DFT results

compound  space group  case  expt.  theory  calculated Eg (direct) [eV]
A-type Lu2O3  P-3m1  (0001) surface, 17.2 Å film  bulk Lu2O3 (Ia-3): band gap 5.5 eV  rSCAN  4.376
PdCs2F6  Fm-3m  -  -  r²SCAN  2.862
AlIn2N3 (100) surface  Cmc2_1  10.3 Å thick  -  PBE  0.784
Ca2SbCl (11-20) surface  P3m1  6.9 Å thick  -  HSE06@PBE  1.689